Simulation summary

| Crystal | Space group | Case | Method | Remark | Result |
|---|---|---|---|---|---|
| SeTeW | - | 2D sheet | HSE06@PBE | doubtful | electron affinity 3.45 eV |
| BaSeS | Cc | (010) surface, 4.8 Å film | DFT-PBEsol | - | ionization energy 5.28 eV |
| Ruddlesden-Popper MnO₄Sr₂ | - | neutral antisite Mn on the Sr sublattice (Mn_Sr), 28-atom cell | revTPSS | - | net spin moment of the cell 5 μB; largest spin moment on one atom 4.415 μB |
| orthorhombic Pb₂Se₃Sn(100) surface | Immm, #71 | 8.5 Å film | DFT-r2SCAN | - | ionization energy 4.63 eV |